DFT results

| Crystal | Space group | Case | Theory | Remark | Result |
|---|---|---|---|---|---|
| Sn<sub>3</sub>C<sub>2</sub>Ge | I-4m2, No. 119 | neutral vacant carbon site, vs. pure elements, 30 atoms/cell | DFT-PBE | doubtful: it includes the strain energy of another functional's geometry | defect formation enthalpy ΔH<sub>f</sub> -1.63 eV |
| Li<sub>6</sub>SbAsO<sub>8</sub> | P2, No. 3 | neutral vacant lithium site (site 4 of 6), 32-atom simulation cell | DFT-PBEsol | - | average outward displacement of the defect's nearest neighbors 0.065 Å; displacement d<sub>max</sub> of the most displaced host atom 0.102 Å |
| NiNbO<sub>4</sub> | P2/c, No. 13 | (001)-oriented surface, 9.9 Å thick film | MACE-MPA-0 (machine-learned potential) | - | E<sub>surf</sub> 1.05 J/m^2 |
| YScIn<sub>2</sub>N<sub>4</sub> | C2/m, No. 12 | - | DFT-HSE06 | - | computed bandgap 2.77 eV |